Simulation summary

* MgCp2 adsorbed on a free monolayer of WS2, not dissociated, surface concentration 0.72E14 cm-2: r2SCAN+rVV10 (remark: not checked against measurements) adsorption energy, negative when adsorption is favourable -0.51 eV